DFT results

Calculations on the Au_Si defect in α-quartz silicon dioxide (global-minimum configuration found for each charge state) with HSEsol (remark: depends on the cell's size; not checked against measurements) yield a pressure dependence of the (+1/0) level above EV, d(ET − EV)/dP of 73 meV/GPa and a d[EC − ε(+1/0)]/dP of 31 meV/GPa.